Relaxed structures from a DFT study of Nb(CH3)3Cl2 adsorbed on Si-terminated NbSi2(10-12) precovered with 13.7 Si per nm²

They can include metastable forms and reference structures, such as a clean host or a free molecule. Learned potentials proposed many of the starting structures, and made any amorphous part.

A slab (C3Cl2H9Nb28Si81), relaxed in rev-vdW-DF2 with the first 45 atoms held:
123
Lattice="14.3393 0 0 -4.658 10.7008 0 0 0 27.5" pbc="T T F"
Si 10.837 1.617 6
Si 6.56 2.243 6.037
Si -0.275 5.184 6
Si 9.787 5.81 6.037
Si 2.952 8.751 6
Si -1.325 9.377 6.037
Si 13.782 0.504 6.487
Si 2.67 4.071 6.487
Si 5.897 7.638 6.487
Nb 8.364 0.541 6.881
Si 4.105 1.081 6.863
Nb 11.592 4.108 6.881
Si 7.332 4.648 6.863
Nb 0.479 7.674 6.881
Si 10.559 8.215 6.863
Nb 0.284 2.986 7.313
Nb 3.511 6.553 7.313
Nb 6.738 10.12 7.313
Nb 1.702 0.082 7.744
Nb 4.929 3.648 7.744
Nb 8.156 7.215 7.744
Si 9.119 3.031 7.763
Si -1.993 6.598 7.763
Si 1.234 10.165 7.763
Si 12.238 1.901 8.138
Si 1.126 5.468 8.138
Si 4.353 9.035 8.138
Si 6.803 2.023 8.588
Si 2.526 2.649 8.626
Si 10.03 5.59 8.588
Si 5.753 6.216 8.626
Si -1.082 9.157 8.588
Si 8.981 9.783 8.626
Si 9.748 0.911 9.076
Si -1.364 4.478 9.076
Si 1.863 8.045 9.076
Nb 4.331 0.947 9.47
Si 0.071 1.487 9.451
Nb 7.558 4.514 9.47
Si 3.298 5.054 9.451
Nb 10.785 8.081 9.47
Si 6.525 8.621 9.451
Nb 10.589 3.393 9.901
Nb -0.523 6.96 9.901
Nb 2.704 10.526 9.901
Nb 12.001 0.472 10.314
Si 5.082 3.442 10.32
Nb 0.878 4.068 10.336
Si 8.308 7.004 10.342
Nb 4.114 7.623 10.342
Si -2.805 10.549 10.309
Si 8.222 2.27 10.702
Si 11.452 5.838 10.713
Si 0.316 9.435 10.688
Si 12.85 3.054 11.136
Si 9.257 9.554 11.149
Si 2.787 2.442 11.153
Si 5.983 5.979 11.217
Si 1.721 6.652 11.167
Si 4.951 10.149 11.186
Si 8.998 4.895 11.612
Si -2.141 8.423 11.646
Si 5.754 1.341 11.674
Nb 0.313 1.325 12.101
Si 10.406 1.889 12.104
Nb 3.479 4.938 12.061
Si -0.764 5.498 12.118
Si 2.493 9.015 12.108
Nb 6.768 8.448 12.151
Nb 3.337 0.248 12.396
Nb 6.595 3.763 12.424
Nb 9.795 7.354 12.496
Si 12.238 0.152 12.881
Nb 8.014 0.824 12.938
Si 1.209 3.732 12.857
Nb 0.07 8.055 12.887
Nb 11.181 4.448 12.97
Si 4.292 7.448 12.96
Si 4.271 2.716 13.251
Si -3.564 9.706 13.325
Si 7.522 6.102 13.384
Si 12.724 2.448 13.48
Si 8.846 3.282 13.566
Si 1.53 5.969 13.648
Si 1.006 10.44 13.552
Si -2.227 6.801 13.759
Si 5.381 10.141 13.854
Si 8.477 8.712 14.348
Si 1.486 1.986 14.512
Si 3.94 5.641 14.575
Si 6.17 7.688 14.647
Si 5.981 4.566 14.742
Si -1.552 9.823 14.709
Si 13.971 0.347 14.756
Si 9.409 6.369 15.019
Si 3.248 9.394 15.118
Si 3.704 1.403 15.202
Si 1.365 7.848 15.184
Si 0.65 4.178 15.283
Si 8.82 1.702 15.382
Si 12.561 3.796 15.367
Si 10.041 4.011 15.532
Si 6.687 0.661 15.563
Si -1.019 7.757 15.59
Si 10.767 0.468 15.912
Si 2.213 5.826 16.219
Si 5.198 9.017 16.41
Si 12.8 1.605 16.458
Cl 6.674 4.443 16.749
H -2.334 5.781 16.69
H 7.329 7.269 16.931
C 11.533 5.876 17.679
H 8.583 2.716 17.791
Nb 9.398 5.5 17.756
C 7.974 7.153 17.809
H 8.565 8.079 17.94
H -2.596 6.889 18.059
H 11.993 5.143 18.365
C 8.949 3.483 18.489
H 7.343 7.003 18.701
H 9.911 3.143 18.916
H 8.227 3.577 19.316
Cl 9.716 6.018 20.024

A slab (C3Cl2H9Nb28Si81), relaxed in rev-vdW-DF2 with the first 45 atoms held:
123
Lattice="14.3393 0 0 -4.658 10.7008 0 0 0 27.5" pbc="T T F"
Si 10.837 1.617 6
Si 6.56 2.243 6.037
Si -0.275 5.184 6
Si 9.787 5.81 6.037
Si 2.952 8.751 6
Si -1.325 9.377 6.037
Si 13.782 0.504 6.487
Si 2.67 4.071 6.487
Si 5.897 7.638 6.487
Nb 8.364 0.541 6.881
Si 4.105 1.081 6.863
Nb 11.592 4.108 6.881
Si 7.332 4.648 6.863
Nb 0.479 7.674 6.881
Si 10.559 8.215 6.863
Nb 0.284 2.986 7.313
Nb 3.511 6.553 7.313
Nb 6.738 10.12 7.313
Nb 1.702 0.082 7.744
Nb 4.929 3.648 7.744
Nb 8.156 7.215 7.744
Si 9.119 3.031 7.763
Si -1.993 6.598 7.763
Si 1.234 10.165 7.763
Si 12.238 1.901 8.138
Si 1.126 5.468 8.138
Si 4.353 9.035 8.138
Si 6.803 2.023 8.588
Si 2.526 2.649 8.626
Si 10.03 5.59 8.588
Si 5.753 6.216 8.626
Si -1.082 9.157 8.588
Si 8.981 9.783 8.626
Si 9.748 0.911 9.076
Si -1.364 4.478 9.076
Si 1.863 8.045 9.076
Nb 4.331 0.947 9.47
Si 0.071 1.487 9.451
Nb 7.558 4.514 9.47
Si 3.298 5.054 9.451
Nb 10.785 8.081 9.47
Si 6.525 8.621 9.451
Nb 10.589 3.393 9.901
Nb -0.523 6.96 9.901
Nb 2.704 10.526 9.901
Nb 11.998 0.48 10.318
Si 5.084 3.431 10.312
Nb 0.881 4.059 10.336
Si 8.333 7.013 10.34
Nb 4.12 7.629 10.341
Si -2.807 10.551 10.318
Si 8.203 2.282 10.702
Si 11.454 5.84 10.72
Si 0.317 9.428 10.698
Si 2.781 2.434 11.172
Si 12.842 3.062 11.172
Si 5.963 5.984 11.177
Si 1.727 6.637 11.157
Si 9.257 9.553 11.167
Si 4.933 10.165 11.176
Si 8.996 4.884 11.621
Si 5.746 1.346 11.674
Si -2.133 8.412 11.663
Nb 3.513 4.931 12.04
Nb 0.303 1.333 12.114
Si 10.391 1.912 12.102
Si -0.755 5.498 12.121
Nb 6.745 8.487 12.134
Si 2.5 9.017 12.103
Nb 3.335 0.234 12.42
Nb 6.561 3.802 12.437
Nb 9.778 7.355 12.552
Si 12.194 0.217 12.88
Nb 8.001 0.846 12.924
Si 1.186 3.763 12.871
Nb 11.18 4.43 12.944
Nb 0.102 8.03 12.894
Si 4.241 7.415 12.973
Si 7.502 6.181 13.122
Si 4.273 2.678 13.262
Si -3.558 9.709 13.356
Si 12.768 2.505 13.603
Si 8.828 3.303 13.55
Si 1.691 5.985 13.645
Si 1.025 10.423 13.558
Si -2.196 6.78 13.748
Si 5.333 10.113 13.819
Si 8.385 8.848 14.261
Si 1.568 1.974 14.467
Si 4.391 5.361 14.475
Si 6.091 7.585 14.618
Si -1.487 9.739 14.721
Si 14.005 0.404 14.767
Si 6.769 4.854 15.008
Si 3.769 1.345 15.216
Si 1.484 7.793 15.184
Si 3.28 9.415 15.164
Si 0.672 4.173 15.283
Si 9.195 6.834 15.309
Si 8.838 1.751 15.387
Si 12.438 4.014 15.422
Si 6.718 0.683 15.551
Si 9.778 4.197 15.567
Si -0.94 7.638 15.616
Si 10.826 0.524 15.822
Si 2.45 5.706 16.076
Si 5.316 9.068 16.349
Si 12.807 1.739 16.389
Cl 10.559 7.827 16.686
H 6.702 2.92 17.34
Nb 7.984 5.557 17.323
H 5.217 4.541 17.419
H 5.251 6.339 17.369
C 5.777 5.435 17.724
H 8.399 2.728 17.877
C 7.527 3.401 17.885
Cl 7.617 7.688 18.337
H 10.057 4.08 18.718
H 10.27 5.865 18.749
C 9.536 5.042 18.793
H 5.784 5.476 18.829
H 7.21 3.512 18.937
H 9.016 5.088 19.767

A slab (C3Cl2H9Nb28Si81), relaxed in rev-vdW-DF2 with the first 45 atoms held:
123
Lattice="14.3393 0 0 -4.658 10.7008 0 0 0 27.5" pbc="T T F"
Si 10.837 1.617 6
Si 6.56 2.243 6.037
Si -0.275 5.184 6
Si 9.787 5.81 6.037
Si 2.952 8.751 6
Si -1.325 9.377 6.037
Si 13.782 0.504 6.487
Si 2.67 4.071 6.487
Si 5.897 7.638 6.487
Nb 8.364 0.541 6.881
Si 4.105 1.081 6.863
Nb 11.592 4.108 6.881
Si 7.332 4.648 6.863
Nb 0.479 7.674 6.881
Si 10.559 8.215 6.863
Nb 0.284 2.986 7.313
Nb 3.511 6.553 7.313
Nb 6.738 10.12 7.313
Nb 1.702 0.082 7.744
Nb 4.929 3.648 7.744
Nb 8.156 7.215 7.744
Si 9.119 3.031 7.763
Si -1.993 6.598 7.763
Si 1.234 10.165 7.763
Si 12.238 1.901 8.138
Si 1.126 5.468 8.138
Si 4.353 9.035 8.138
Si 6.803 2.023 8.588
Si 2.526 2.649 8.626
Si 10.03 5.59 8.588
Si 5.753 6.216 8.626
Si -1.082 9.157 8.588
Si 8.981 9.783 8.626
Si 9.748 0.911 9.076
Si -1.364 4.478 9.076
Si 1.863 8.045 9.076
Nb 4.331 0.947 9.47
Si 0.071 1.487 9.451
Nb 7.558 4.514 9.47
Si 3.298 5.054 9.451
Nb 10.785 8.081 9.47
Si 6.525 8.621 9.451
Nb 10.589 3.393 9.901
Nb -0.523 6.96 9.901
Nb 2.704 10.526 9.901
Nb 11.997 0.479 10.348
Si 5.083 3.429 10.308
Nb 0.888 4.069 10.348
Si 8.326 7.012 10.324
Nb 4.113 7.636 10.323
Si -2.811 10.552 10.318
Si 8.209 2.274 10.702
Si 11.464 5.842 10.702
Si 0.308 9.427 10.7
Si 12.857 3.054 11.127
Si 5.945 5.976 11.134
Si 2.789 2.44 11.172
Si 1.728 6.637 11.159
Si 9.242 9.548 11.17
Si 4.929 10.168 11.207
Si 9.006 4.886 11.594
Si 5.75 1.347 11.671
Si -2.138 8.413 11.653
Nb 0.317 1.321 12.128
Si 10.399 1.917 12.106
Nb 3.545 4.963 12.068
Si -0.745 5.506 12.113
Nb 6.753 8.474 12.12
Si 2.483 9.029 12.099
Nb 3.333 0.238 12.419
Nb 6.579 3.795 12.407
Nb 9.773 7.342 12.506
Si 1.253 3.778 12.878
Nb 11.196 4.434 12.93
Si 4.23 7.5 12.923
Nb 0.082 8.037 12.921
Si 12.156 0.19 12.968
Nb 7.998 0.859 12.988
Si 7.479 6.148 13.067
Si 4.273 2.691 13.257
Si -3.554 9.683 13.353
Si 12.783 2.528 13.483
Si 8.844 3.326 13.541
Si 0.993 10.444 13.55
Si 1.717 6.038 13.668
Si -2.223 6.803 13.746
Si 5.339 10.148 13.845
Si 8.46 8.685 14.351
Si 1.533 1.97 14.484
Si 4.362 5.638 14.529
Si 6.055 7.676 14.593
Si 13.947 0.325 14.733
Si -1.541 9.771 14.746
Si 6.791 4.788 14.942
Si 8.846 6.279 15.128
Si 3.756 1.358 15.217
Si 1.441 7.87 15.206
Si 3.195 9.564 15.218
Si -1.729 4.023 15.315
Si 0.774 4.218 15.259
Si 6.616 0.821 15.549
Si 8.719 1.927 15.477
Si 10.035 4.19 15.521
Si -0.998 7.675 15.634
Si 2.454 5.831 16.135
Si 10.596 0.729 16.334
Si 12.739 1.755 16.275
Si 5.26 9.147 16.3
H 8.117 9.779 17.449
H 9.871 10.129 17.472
C 8.922 10.264 18.019
H -0.667 4.231 18.058
H 11.918 3.914 18.241
Cl 10.645 1.179 18.546
C -1.421 3.651 18.613
Nb 13.422 1.555 18.897
H 9.024 9.735 18.994
Cl 1.335 1.908 19.064
H -1.347 3.941 19.686
C 12.547 1.172 20.836
H 12.125 0.159 20.916
H 11.774 1.896 21.133
H 13.413 1.262 21.519

A slab (C3Cl2H9Nb28Si81), relaxed in rev-vdW-DF2 with the first 45 atoms held:
123
Lattice="14.3393 0 0 -4.658 10.7008 0 0 0 27.5" pbc="T T F"
Si 10.837 1.617 6
Si 6.56 2.243 6.037
Si -0.275 5.184 6
Si 9.787 5.81 6.037
Si 2.952 8.751 6
Si -1.325 9.377 6.037
Si 13.782 0.504 6.487
Si 2.67 4.071 6.487
Si 5.897 7.638 6.487
Nb 8.364 0.541 6.881
Si 4.105 1.081 6.863
Nb 11.592 4.108 6.881
Si 7.332 4.648 6.863
Nb 0.479 7.674 6.881
Si 10.559 8.215 6.863
Nb 0.284 2.986 7.313
Nb 3.511 6.553 7.313
Nb 6.738 10.12 7.313
Nb 1.702 0.082 7.744
Nb 4.929 3.648 7.744
Nb 8.156 7.215 7.744
Si 9.119 3.031 7.763
Si -1.993 6.598 7.763
Si 1.234 10.165 7.763
Si 12.238 1.901 8.138
Si 1.126 5.468 8.138
Si 4.353 9.035 8.138
Si 6.803 2.023 8.588
Si 2.526 2.649 8.626
Si 10.03 5.59 8.588
Si 5.753 6.216 8.626
Si -1.082 9.157 8.588
Si 8.981 9.783 8.626
Si 9.748 0.911 9.076
Si -1.364 4.478 9.076
Si 1.863 8.045 9.076
Nb 4.331 0.947 9.47
Si 0.071 1.487 9.451
Nb 7.558 4.514 9.47
Si 3.298 5.054 9.451
Nb 10.785 8.081 9.47
Si 6.525 8.621 9.451
Nb 10.589 3.393 9.901
Nb -0.523 6.96 9.901
Nb 2.704 10.526 9.901
Nb 11.999 0.474 10.305
Si 5.073 3.433 10.313
Nb 0.884 4.055 10.332
Si 8.329 7.017 10.334
Nb 4.113 7.632 10.328
Si -2.807 10.551 10.321
Si 8.215 2.277 10.695
Si 11.459 5.83 10.703
Si 0.321 9.433 10.683
Si 1.725 6.65 11.14
Si 2.784 2.429 11.185
Si 12.858 3.064 11.171
Si 5.939 5.975 11.156
Si 9.241 9.549 11.17
Si 4.934 10.162 11.187
Si 9.016 4.898 11.613
Si 5.753 1.342 11.668
Si -2.159 8.416 11.662
Nb 0.306 1.323 12.129
Si 10.434 1.883 12.108
Nb 3.514 4.954 12.091
Si -0.751 5.502 12.125
Si 2.485 9.039 12.103
Nb 6.746 8.487 12.155
Nb 3.342 0.225 12.423
Nb 6.587 3.789 12.399
Nb 9.768 7.35 12.519
Si 12.259 0.174 12.86
Si 1.227 3.729 12.865
Nb 11.226 4.436 12.936
Si 4.211 7.46 12.929
Nb 0.063 8.071 12.889
Nb 8 0.852 12.957
Si 7.485 6.151 13.116
Si 4.294 2.687 13.247
Si -3.559 9.705 13.35
Si 8.87 3.282 13.495
Si 1.548 6.02 13.542
Si 12.696 2.451 13.625
Si 1.002 10.451 13.557
Si -2.248 6.786 13.752
Si 5.365 10.141 13.815
Si 8.472 8.691 14.386
Si 4.43 5.567 14.533
Si 1.446 2.106 14.611
Si 5.988 7.692 14.616
Si 14.006 0.41 14.78
Si -1.629 9.85 14.809
Si 6.722 4.719 14.931
Si 1.551 7.92 15.092
Si 3.69 1.428 15.208
Si 3.297 9.577 15.213
Si 0.61 4.352 15.307
Si 8.677 6.258 15.285
Si 6.631 0.79 15.54
Si 8.725 1.914 15.483
Si 9.911 4.161 15.481
Si 12.419 4.165 15.483
Si -0.946 7.724 15.489
Si 10.665 0.612 15.833
Si 2.419 5.816 15.917
Si 12.663 1.817 16.205
Si 5.268 9.112 16.449
Cl -2.107 5.386 17.354
Nb 0.42 7.123 17.69
Cl 3.009 5.986 18.024
H 2.661 8.769 18.02
H -1.171 9.484 18.004
H 1.196 9.803 18.053
H -2.194 8.033 18.227
C 1.604 8.821 18.33
C -1.186 8.45 18.376
H 0.439 4.624 18.991
C 0.237 5.663 19.29
H 1.578 8.733 19.435
H -0.977 8.476 19.465
H -0.772 5.716 19.727
H 0.989 5.973 20.037

A slab (C3Cl2H9Nb28Si81), relaxed in rev-vdW-DF2 with the first 45 atoms held:
123
Lattice="14.3393 0 0 -4.658 10.7008 0 0 0 27.5" pbc="T T F"
Si 10.837 1.617 6
Si 6.56 2.243 6.037
Si -0.275 5.184 6
Si 9.787 5.81 6.037
Si 2.952 8.751 6
Si -1.325 9.377 6.037
Si 13.782 0.504 6.487
Si 2.67 4.071 6.487
Si 5.897 7.638 6.487
Nb 8.364 0.541 6.881
Si 4.105 1.081 6.863
Nb 11.592 4.108 6.881
Si 7.332 4.648 6.863
Nb 0.479 7.674 6.881
Si 10.559 8.215 6.863
Nb 0.284 2.986 7.313
Nb 3.511 6.553 7.313
Nb 6.738 10.12 7.313
Nb 1.702 0.082 7.744
Nb 4.929 3.648 7.744
Nb 8.156 7.215 7.744
Si 9.119 3.031 7.763
Si -1.993 6.598 7.763
Si 1.234 10.165 7.763
Si 12.238 1.901 8.138
Si 1.126 5.468 8.138
Si 4.353 9.035 8.138
Si 6.803 2.023 8.588
Si 2.526 2.649 8.626
Si 10.03 5.59 8.588
Si 5.753 6.216 8.626
Si -1.082 9.157 8.588
Si 8.981 9.783 8.626
Si 9.748 0.911 9.076
Si -1.364 4.478 9.076
Si 1.863 8.045 9.076
Nb 4.331 0.947 9.47
Si 0.071 1.487 9.451
Nb 7.558 4.514 9.47
Si 3.298 5.054 9.451
Nb 10.785 8.081 9.47
Si 6.525 8.621 9.451
Nb 10.589 3.393 9.901
Nb -0.523 6.96 9.901
Nb 2.704 10.526 9.901
Nb 12.003 0.48 10.322
Si 5.08 3.427 10.308
Nb 0.893 4.063 10.328
Si 8.326 7.013 10.329
Nb 4.112 7.632 10.329
Si -2.806 10.552 10.317
Si 8.21 2.274 10.703
Si 11.467 5.84 10.705
Si 0.314 9.429 10.697
Si 12.86 3.059 11.116
Si 5.942 5.976 11.145
Si 2.78 2.448 11.193
Si 1.726 6.64 11.172
Si 9.244 9.549 11.172
Si 4.93 10.169 11.196
Si 9.006 4.885 11.608
Si 5.75 1.338 11.676
Si -2.143 8.412 11.652
Nb 0.321 1.332 12.121
Si 10.419 1.893 12.126
Nb 3.54 4.956 12.058
Si -0.732 5.497 12.14
Si 2.481 9.043 12.105
Nb 6.742 8.492 12.168
Nb 3.335 0.233 12.413
Nb 6.585 3.788 12.401
Nb 9.769 7.341 12.507
Si 12.228 0.198 12.899
Si 1.181 3.821 12.873
Nb 11.204 4.441 12.941
Si 4.2 7.472 12.935
Nb 0.071 8.043 12.915
Nb 7.999 0.852 12.967
Si 7.469 6.151 13.092
Si 4.282 2.692 13.259
Si -3.555 9.678 13.365
Si 12.795 2.542 13.471
Si 8.851 3.296 13.54
Si 0.997 10.437 13.57
Si 1.674 6.008 13.658
Si -2.224 6.807 13.746
Si 5.38 10.186 13.869
Si 8.478 8.672 14.374
Si 1.51 2.02 14.471
Si 4.345 5.585 14.527
Si 5.993 7.673 14.617
Si 13.959 0.345 14.728
Si -1.542 9.771 14.744
Si 6.761 4.76 14.938
Si 3.717 1.367 15.203
Si 8.791 6.262 15.18
Si 1.423 7.862 15.191
Si 3.257 9.482 15.221
Si 12.587 3.947 15.365
Si 6.67 0.748 15.549
Si 8.769 1.9 15.503
Si 10.034 4.183 15.51
Si 0.744 4.06 15.62
Si -1.008 7.677 15.639
Si 10.664 0.536 15.942
Si 2.424 5.826 16.093
Si 12.723 1.682 16.334
Si 5.22 9.039 16.478
H 8.889 9.694 17.334
H -3.924 10.643 17.414
Cl 0.761 3.228 17.857
C 9.495 10.363 17.962
H 12.208 3.93 18.249
H 10.84 2.781 18.401
C 11.854 3.017 18.752
Nb 13.383 1.457 18.911
H 9.792 9.805 18.874
H 11.797 3.221 19.843
Cl 11.864 0.203 20.113
H 1.576 1.704 20.083
C 0.546 1.912 20.409
H 0.491 2.958 20.746
H 0.281 1.244 21.247
